Computed values

* 1T-HfSe₂ in P3̄m1: LDA bulk modulus K 39 GPa
* Cd₃Hg₃SSe₅ in P3m1: PBE bulk modulus K 44 GPa
* Ta₂HfN₃ in P6̄: MACE-MPA-0 (machine-learned potential) bulk modulus K 260 GPa
* NbW₂PdSi₅ in Cm: PET-OMat-S (machine-learned potential) bulk modulus K 184 GPa
* Ba₂SrZr₃O₉ in Pmm2: MACE-MPA-0 (machine-learned potential) bulk modulus K 145 GPa
* BC8 Ge: PET-MAD-S 1.6 (machine-learned potential) bulk modulus K 60 GPa [experiment: Ge (Fd-3m): bulk modulus 76 GPa (isotropic aggregate from single-crystal data)]
* GeSSe in P3m1: rev-vdW-DF2 bulk modulus K 39 GPa
* BaPbHf2O6 in P4/mmm: MACE-MPA-0 (machine-learned potential) bulk modulus K 168 GPa
* Bi2Sb2Se3Te3 in Pm: PET-MAD-S 1.6+D3(BJ) (machine-learned potential) bulk modulus K 30 GPa
* marcasite-type RuP2 in Pnnm: PET-MAD-S 1.6+D3(BJ) (machine-learned potential) bulk modulus K 148 GPa
* TiNb₂N₃ in P3̄m1: MACE-MPA-0 (machine-learned potential) bulk modulus K 299 GPa
* LaScO₃ in P2/m: SevenNet-0 (machine-learned potential) bulk modulus K 105 GPa
* β-NiZn in Pm3̄m: MACE-MPA-0 (machine-learned potential) bulk modulus K 139 GPa
* ordered In₀.₅Al₀.₅P in P3m1, cell parameters taken from InAlAs₂: PBEsol+D3(BJ) bulk modulus K 48 GPa
* Ti₈Al₂C₃N₃ in P3̄m1: MACE-MPA-0 (machine-learned potential) bulk modulus K 189 GPa
* InF₃ in R3̄c: PBEsol bulk modulus K 18 GPa